- NiV₂O₆ (C2/c): r2SCAN+U free path beyond which half of the heat is carried at 300 K by the Boltzmann equation in r2SCAN+U 5.5 nm, share of the heat-carrying phonons' scattering that is by four-phonon collisions at 300 K by the Boltzmann equation in r2SCAN+U 27.0 %
- CuAu2RuO4 (P2/m): r2SCAN+U free path beyond which half of the heat is carried at 300 K by the Boltzmann equation in r2SCAN+U 21.4 nm, share of the heat-carrying phonons' scattering that is by four-phonon collisions at 300 K by the Boltzmann equation in r2SCAN+U 16.0 %
- V₃Si₂O₈ (Pc): r2SCAN+U free path beyond which half of the heat is carried at 300 K by the Boltzmann equation in r2SCAN+U 87.2 nm, share of the heat-carrying phonons' scattering that is by four-phonon collisions at 300 K by the Boltzmann equation in r2SCAN+U 1.5 %
- Zn2MnTa2O8 (C2/c): r2SCAN+U free path beyond which half of the heat is carried at 300 K by the Boltzmann equation in r2SCAN+U 41.4 nm, share of the heat-carrying phonons' scattering that is by four-phonon collisions at 300 K by the Boltzmann equation in r2SCAN+U 7.0 %